Compound & Space group & Case & Method & Remark & Result \\
\hline
Si(100)-(2×1) with one Si–OH and one Si–H on every dimer (same-side OH ordering along the row) & - & reaction O-H* + BCl3 → O-BCl2* + HCl (first ligand exchange), cell area 1.18 nm² & HSE06-D3(BJ)//r2SCAN+rVV10 with a CCSD(T) cluster correction & r2SCAN+rVV10 missed its lab check on barriers & E$_{act}$ (adsorbed reactants → TS) 1.15 eV; energy of the transition state with respect to the infinitely separated reactants 0.05 eV; reverse activation energy relative to the adsorbed products 1.05 eV; overall ΔE‡ including the desorption step (greatest rise from any state to any that follows it) 1.15 eV \\
stack of MoSe2, MoSe2 and WSe2 (bottom to top) in AbA BcB CaC stacking & - & atomic planes listed from the bottom, A/B/C for anions, layers strained to share one in-plane unit cell & r2SCAN+rVV10 & not checked against measurements & interlayer spacing between layers 1 and 2 from the bottom (nearest atomic planes) 3.248 Å; interlayer spacing between layers 2 and 3 from the bottom (nearest atomic planes) 3.264 Å \\
halite-type Al$_{0.83}$Sc$_{0.17}$N with lutetium replacing 16.7% of the host cations & - & fully relaxed Al$_{32}$Sc$_8$Lu$_8$N$_{48}$ supercell, one special quasi-random structure & HSE06 on r2SCAN+rVV10 geometries & this method missed its lab check & calculated bandgap (counting any defect levels) 2.27 eV \\
corundum (aluminium oxide) & - & $\mathrm{Ge_{Al}}$ defect & r2SCAN with HSE06 band edges & a charge may not be stable; the host's gap may be too narrow; this method missed its lab check & (-/2-) level relative to the valence band maximum 7.92 eV; (-/2-) level's depth below the conduction band minimum 0.18 eV \\
a-Si$_3$N$_4$ with 4.3 NH$_2$/nm² and 4.3 NH/nm² & - & reaction N-H* + MoCl5 → N-MoCl4* + HCl at a full inhibitor layer of butanoic acid (bound by nPrCOOH + NH2* → C4H7O2* + NH3; 4.3 per nm²), less one molecule per cell,, surface cell area 1.16 nm² & HSE06-D3(BJ)//r2SCAN+rVV10 & not checked against measurements; from a constrained structure, not a true saddle; its edge-sharing tetrahedra may be unusually reactive; one patch of a glass that a learned potential made; the slab has a lower form; the true top may be higher & apparent activation energy relative to the separated reactants 0.17 eV; surface reaction barrier starting from the adsorbed state 1.16 eV; ΔE$_{TS}$ = E$_{TS}$(with inhibitor) − E$_{TS}$(without inhibitor), best site on each surface 1.44 eV \\
dissociation of gaseous IrH(CO)$_2$ into IrH(CO) and CO & - & - & PBE0-D3(BJ)//ωB97X-D3(BJ) & not checked against measurements & dissociation energy at 0 K 2.25 eV \\
RuCp2 adsorbed on TiN(111), with a full layer of O in the places of the next N, and H on one O in three & - & molecular adsorption, coverage 1.08 nm⁻² & vdW-DF2 & not checked against measurements; an idealized termination & E$_{ad}$ (negative values indicate attraction to the surface) -0.76 eV \\
low-k organosilicate glass (SiCOH) with a 1:3 CH3:Si ratio (Si$_{30}$C$_{10}$O$_{55}$H$_{30}$ supercell) & - & one Xe atom & PBE0-D3(BJ) on r2SCAN+rVV10 geometries & not checked against measurements; the glass is a bond-switching model; in some cells the top is approximate, as no saddle converged & gas permeation barrier, taken as the maximum insertion energy along the easiest path through the glass with respect to the free gas (median of 5 supercells) 0.87 eV; median of E$_{TS}$ − E$_{min}$ for diffusion over 5 cells (TS: highest point of the easiest path through the glass, min: lowest-energy site) 1.32 eV \\
single layer of NbOI$_2$-type NbOI$_2$ & - & uniform polarization reversal at fixed lattice, s is the path length over all atoms & r2SCAN+rVV10 & not checked against measurements & energy relative to the start at s = 0.03 Å 1.3 meV per 8-atom cell; energy relative to the start at s = 0.08 Å 7.9 meV per 8-atom cell; energy relative to the start at s = 0.12 Å 11.2 meV per 8-atom cell; energy relative to the start at s = 0.17 Å 6.1 meV per 8-atom cell; energy relative to the start at s = 0.22 Å 3.4 meV per 8-atom cell \\
gas-phase ligand exchange between InCl$_3$ and Si$_2$H$_6$ to form InHCl$_2$ and SiH$_3$SiH$_2$Cl & - & - & PW6B95-D3(BJ)//ωB97X-D3(BJ) & not checked against measurements & molar reaction enthalpy Δ$_r$H at T = 298 K 3.5 kJ mol⁻¹ \\
α-gallium mononitride & - & $\mathrm{V_{N}}$ defect, charge 0, spin 1/2, about Cs symmetry, nucleus: Ga with 4 N at 1.94 to 1.95 Å, 5.57 Å from the atom with the most spin, mean of 4 alike & PBEsol on HSE06 geometries & the isotropic part lacks core polarization & isotropic hf interaction constant a of ⁶⁹Ga 66.5 MHz; axial hyperfine coupling constant b of ⁶⁹Ga (with A∥ = a + 2b) 1.87 MHz \\
gas-phase ligand exchange between InF$_3$ and Zn(C$_2$H$_5$)$_2$ to form In(C$_2$H$_5$)F$_2$ and Zn(C$_2$H$_5$)F & - & - & PBE0-D3(BJ)//ωB97X-D3(BJ) & not checked against measurements & molar reaction enthalpy Δ$_r$H at T = 298 K -86.9 kJ mol⁻¹ \\
amorphous InGaZnO4 of low density (4.75 g/cm³) & - & O atom (bonded to 2 In and 1 Ga; 2.68 Å from the defect) at interstitial H (charge -1; as H on metal; nearest metals Zn at 1.7 Å, In at 1.8 Å, Zn at 2.9 Å, In at 3.2 Å and Ga at 3.3 Å) & HSE06 on r2SCAN geometries & such values missed their lab check; a learned potential made the glass; usually not the lowest form at this charge & C_Q(¹⁷O) 5.56 MHz \\
amorphous SiO$_2$ film surface with an areal OH density of 4.1/nm² & - & reaction O-H* + Hf(NMe2)4 → O-Hf(NMe2)3* + HNMe2 (Hf(NMe2)4 = tetrakis(dimethylamido)hafnium) at a full inhibitor layer of bis(dimethylamino)dimethylsilane (bound by SiMe2(NMe2)2 + H* → SiC4H12N* + C2H7N; 2.1 per nm²), less one molecule per cell,, surface cell area 1.45 nm², p = 10 Pa & transition-state theory on optB88-vdW//r2SCAN+rVV10 & not checked against measurements; from a constrained structure, not a true saddle; one patch of a glass that a learned potential made; the reference layer relaxed to a lower form; the slab has a lower form; with estimated vibrations & base-10 logarithm of the per-site net rate in s⁻¹ at 150 °C, assuming no competing reactions 4.0; base-10 logarithm of the per-site net rate in s⁻¹ at 250 °C, assuming no competing reactions 2.6; base-10 logarithm of the per-site net rate in s⁻¹ at 350 °C, assuming no competing reactions 1.3 \\
TS2 for cleavage of the Ge–O bond of the GeO$_2$ model cluster GeCl(OH)$_2$-OGeH$_3$ by H$_3$PO$_4$ in water & - & 3 further explicit waters, etchant at 1 mol/L, associative path; at this point: H transfer & ωB97M-V/SMD//B3LYP-D4 & - & Ge(central)–O(leaving) Wiberg index 0.62; IAO partial charge of the central Ge 1.62 e; IAO atomic charge on the departing O atom -0.80 e \\
the gas-phase dissociative electron attachment e⁻ + Ru(cod)(CO)2 → Ru(cod)(CO)⁻ + CO & - & cod: 1,5-cyclooctadiene & B2GP-PLYP-D3(BJ)//ωB97X-D3(BJ) & not checked against measurements & thermodynamic threshold energy at 0 K 0.99 eV \\
amorphous Ta$_2$O$_5$ film surface with an areal OH density of 4.7/nm² & - & reaction C5H13O2Si* + H2O → C5H14O3Si + H* at a full inhibitor layer of trimethoxy(propyl)silane (bound by Si(nPr)(OMe)3 + H* → SiC5H13O2* + CH4O; 1.6 per nm²), surface cell area 1.27 nm² & optB88-vdW//r2SCAN+rVV10 & r2SCAN+rVV10 missed its lab check on layers' densities and losses; one patch of a glass that a learned potential made; other bonds change too; the slab has a lower form & surface reaction barrier starting from the adsorbed state 2.54 eV; apparent activation energy relative to the separated reactants 2.00 eV; energy of the adsorbed products relative to the separated reactants -0.15 eV; overall reaction energy, separated reactants to separated products 1.70 eV; gaseous product desorption energy 1.85 eV \\
amorphous InGaO_x (In/Ga = 2/1) & - & O atom (bonded to 3 In; 3.08 Å from the defect) at an O vacancy holding one H (charge +1; as H on metal; the missing O was bonded to 1 In and 2 Ga; nearest metals Ga at 2.1 Å, Ga at 2.5 Å, In at 3.1 Å, Ga at 3.2 Å and Ga at 3.6 Å) & HSE06 on r2SCAN geometries & such values missed their lab check; a learned potential made the glass & C_Q(¹⁷O) -2.44 MHz \\
Ni segregated at the Σ9 (114)[1-10] symmetric tilt grain boundary in bcc W & - & A = 0.85 nm² per solute & RPBE & the same calculation in r2SCAN missed its lab check & min E$_{seg}$ vs. substitutional solute in bulk W (E$_{seg}$ < 0: segregation favored) -1.44 eV \\
polar o-HfO$_2$ with 6.25% of the cations replaced by Ce & - & (001) film with ε$_{xx}$ = ε$_{yy}$ = +3% in the film plane, one quasirandom Hf$_{30}$Ce$_2$O$_{64}$ supercell, monodomain, index 1 for the long axis, index 3 for the polarization direction relative to fluorite & LDA & not checked against measurements & C$_{44}$ 86 GPa; C$_{55}$ 68 GPa; C$_{66}$ 102 GPa \\
the gas-phase oxidative addition IrCl(CO)3 + SiH4 → IrH(SiH3)Cl(CO)3 & - & - & ωB97X-D3(BJ) & - & d(Si–H) of the broken bond in the product 2.64 Å; Mayer bond order (MBO) of the cleaved Si–H bond in the product 0.10; r(Ir–Si) for the bond formed in the product 2.41 Å; BO_Mayer(Ir–Si) of the new bond in the product 0.74; r(Ir–H) for the bond formed in the product 1.61 Å; BO_Mayer(Ir–H) of the new bond in the product 0.77 \\
zinc-blende gallium(III) antimonide & - & $\mathrm{Mg_{i}}$ defect, dopant-favourable growth limit, μ_Mg − μ_Mg(elemental) = -0.54 eV & r2SCAN+rVV10 with HSE06 band edges + a hydrogenic model with r2SCAN's band mass & an unsure finite-size correction; a lower state may be missing; not checked against measurements & E$_f$(q = +1, E$_F$ = E$_{VBM}$) 1.62 eV; E$_f$(q = 0, E$_F$ = E$_{VBM}$) 2.50 eV \\
amorphous InZnO_x (In/Zn = 2/1) & - & O atom (bonded to 3 In and 1 Zn at 2.09 to 2.22 Å), defect-free, melt-quenched sample 2 & r2SCAN with semicore states & such values missed their lab check; a learned potential made the glass & C_Q(¹⁷O) 1.25 MHz \\
gaseous BF3(SMe2)⁺ & - & doublet, in loosely held pieces, cation of: (dimethyl sulfide)trifluoroboron & ωB97X-D3(BJ) & - & zero-point energy 2.403 eV \\
ruthenium monoaluminide (RuAl) & Pm-3m & suspended (110)-oriented film, 1.05 nm in thickness,, 5-atomic-layer slab, ordered N adsorption on the top side at a coverage of 7.9 × 10¹⁴ atoms/cm² & RPBE on rescaled r2SCAN geometries & functionals differ widely on its moments & largest local magnetic moment on any atom 0.00 μB \\
cuprite (dicopper oxide) & - & nearest-neighbor $\mathrm{H_{i}}$–$\mathrm{H_{i}}$ pair, most stable geometry for each charge state & HSE06 & not checked against measurements & V$_{rel}$ (q = +1, E$_F$ = VBM) 16.7 Å3; trace of the relaxation volume tensor for q = +1, E$_F$ at the CBM 20.5 Å3 \\
gas-phase dissociative ionization e⁻ + Sn(allyl)Me3 → SnMe3⁺ + allyl + 2 e⁻ & - & - & ωB97M-V//ωB97X-D3(BJ) & not checked against measurements & thermodynamic threshold energy at 0 K 8.64 eV \\
gas-phase dissociation RuMeF3⁺ (rearranged) → RuMeF2⁺ + F & - & - & ωB97M-V//ωB97X-D3(BJ) & not checked against measurements; a ground state's spin is unsure; spin-contaminated; lacks the spin-orbit correction & 0 K dissociation energy 3.27 eV \\
1 ML pseudomorphic Pd/Cu(111) & - & - & r2SCAN+rVV10 & the added element's arrangement is assumed & vacuum work function 5.15 eV \\
gas-phase reaction NbI5 → NbI4 + I & - & - & r2SCAN-D4//PBE0-D3(BJ) & not checked against measurements & enthalpy change for the reaction at 298 K 139.8 kJ mol⁻¹ \\
amorphous Si$_{40}$C$_{44}$H$_{60}$ (SiC:H, [H] = 42 at.%) & - & reaction Si-Si + NH3 → Si-NH2 + H-Si of one molecule with one Si-Si bond, attack on one representative Si center with 1 H, 2 C and 1 Si neighbors, breaking its 2.31 Å bond to Si with 2 C and 2 Si neighbors at 103°, 113° and 114° to that bond & r2SCAN on r2SCAN+rVV10 geometries & not checked against measurements; the glass is a bond-switching model & ΔE(free molecule + empty glass → pre-reaction complex) 0.16 eV \\
the gas-phase dissociative ionization e⁻ + GeMe2(CF3) → GeMe2 + CF3⁺ + 2 e⁻ & - & - & B2GP-PLYP-D3(BJ)//ωB97X-D3(BJ) & not checked against measurements; a structure keeps a stray imaginary mode & thermodynamic threshold energy at 0 K 11.18 eV \\